Calculations on trigonal NiCu (P3m1) with WC yield a net magnetic moment μ of 0.20 Bohr magnetons per atom.
Calculations on rhombohedral CsCrSe2 (R-3m) with DD-PBE0 yield a net magnetic moment μ of 0.75 Bohr magnetons per atom.
With LDA+SOC, we obtain for MnSe2 (P-3m1) (spins up-up-down) a net magnetic moment μ of 0.29 Bohr magnetons per atom. Experiment gives MnSe2 (P-3m1) a saturation moment per atom of 1.3 μB (monolayer, film, approximate, MBE-grown on GaSe-seeded GaAs).
With r2SCAN, we obtain for orthorhombic CrMnAs2 (Pmn2_1) (-0.5% equibiaxial strain in (100)) a net magnetic moment μ of 1.03 Bohr magnetons per atom.